| compound | symmetry | case | lab value | theory | result |
|---|---|---|---|---|---|
| GeSi5N8 | I-4 | Ga substituting for Si (site 2 of 2), 1 in 10 | - | SevenNet-0 (machine-learned potential) | substitution energy 2.44 eV |
| IrSn2 | Fm-3m | - | a = 6.34 Å (fluorite, 298 K) | PBEsol | lattice constant a 6.347 Å |